First-principles data

According to r2SCAN+rVV10, the reaction GeH4(g) → GeH3* + H* (dissociative adsorption) at two neighbouring atoms of a step's edge (bare Si and bare Si) on Si(001)-(2×1):H surface with SB steps of the nonrebonded type, bare only at the reaction site (4.73 nm² supercell) (remark: this method missed its lab check on barriers; a spin crossing wasn't calculated) has an activation barrier (from the adsorbed state) of 0.13 eV, a transition-state energy (relative to the separated reactants) of -0.09 eV, a reverse barrier of 2.34 eV and an overall barrier (largest rise from any state to a later one) of 0.13 eV.
At the optB88-vdW//r2SCAN+rVV10 level, the reaction Ru(dmpd)* + H2 → RuH(dmpd)* + H* (with that H on an atom that held the fragment) on amorphous SiO2 with 4.1 OH per nm², carrying the product of O-H* + Ru(dmpd)2 → O-Ru(dmpd)* + Hdmpd (1.45 nm² cell) (remark: not checked against measurements; one patch of a glass that a learned potential made; the precursor's own reaction is doubtful; the slab has a lower form) shows an activation barrier (from the adsorbed state) of 0.95 eV, a transition-state energy (relative to the separated reactants) of 0.46 eV and a reaction energy (from the separated reactants to the adsorbed products) of 0.19 eV.